Calculated properties

crystal; space group; system; functional; remark; substitutional energy [eV]
AlAu2Pd2; I4/mmm; Zn-on-Al substitution, on 1 of 5 sublattice sites; PBEsol; -; 0.84
CaCuSn; Pnma; Pb substituting for Sn, 1 in 8; r2SCAN+SOC; doubtful: it includes the strain energy of another functional's geometry; 0.27
Mg2Cd2HgTe5; Cm; P substituting for Te (next to 2 Hg and 2 Mg), 1 in 15; r²SCAN; -; 1.69
Cu3GaAl2Se6; C2; As substituting for Se (site 4 of 6), 1 in 12; HSE06; doubtful: it includes the strain energy of another functional's geometry; 1.85